DFT results

According to PBE0, Ac1 B6 O18 Ra6 Y1 [R3̄] has a ΔHf of -2.92 eV/atom.
According to optB86b-vdW, PbSnC4N2H16I4Br2 [P1] has a ΔHf of -0.35 eV/atom.
At the r2SCANh level, N4 Th1 Zr2 [Fd3̄m] shows a ΔHf of -1.83 eV/atom.
According to r2SCAN, Ge1 Pt1 S1 [P2₁3] has a ΔHf of -0.65 eV/atom.
At the PBEsol level, Pa1 Tc2 Y2 [C2/c] shows a ΔHf of -0.23 eV/atom.
According to HSE06, In1 K3 P2 [Ibam] has a ΔHf of -0.45 eV/atom.
According to r2SCAN+rVV10, KNaCu6S4 [P-3m1] has a ΔHf of -0.51 eV/atom.
At the r2SCAN level, Ge2 O6 Pt1 [P3̄1m] shows a ΔHf of -1.34 eV/atom.
According to r2SCAN+D4, As2 S1 Te2 [R3̄m] has a ΔHf of -0.03 eV/atom.
According to r2SCAN, Tb4Ga2O9 [P21/c] has a ΔHf of -3.29 eV/atom.
According to r2SCAN, Al5 Cu1 Re8 [P4mm] has a ΔHf of -0.27 eV/atom.
At the r2SCAN level, B1 O3 P1 Sr3 [P6₃/mmc] shows a ΔHf of -2.57 eV/atom.
According to r2SCAN+rVV10, Ga1 Li1 Se4 Si1 [I4̄] has a ΔHf of -0.81 eV/atom.
According to r2SCAN, Ca16 N32 Sn9 Ti1 Zr6 [C2/m] has a ΔHf of -1.06 eV/atom.
At the r2SCAN level, 2H delafossite copper gallium oxide shows a ΔHf of -1.49 eV/atom.
According to r2SCAN, In14 Mg3 N24 Sn3 Y4 [P3] has a ΔHf of -0.46 eV/atom.
At the r2SCAN level, Cs2HgSnSe2S2 [C2/c] shows a ΔHf of -0.91 eV/atom.
According to r2SCAN, GeRe2O6 [P-31m] has a ΔHf of -1.66 eV/atom.
According to r2SCAN, manganese selenide [P6₃/mmc] has a ΔHf of -0.91 eV/atom. Experiment gives MnSe (Fm-3m) a formation enthalpy of -37 kcal/mol (298 K).
According to r2SCAN+U, Hf1 O4 V1 [C2/m] has a ΔHf of -3.13 eV/atom.
According to r2SCANh, Cr4 Ge1 O18 Ti5 [P1] has a ΔHf of -2.87 eV/atom.
According to r2SCAN+U, vanadium monoxide [Cmcm] has a ΔHf of -2.10 eV/atom. Measurements on VO (Fm-3m) find a formation enthalpy of -2.166 eV/atom (298 K).
According to r2SCAN, Ru1 Se1 Te1 [Pmn2₁] has a ΔHf of -0.44 eV/atom.
At the r2SCANh level, N6 Ti1 Zn3 Zr2 [P31m] shows a ΔHf of -1.11 eV/atom.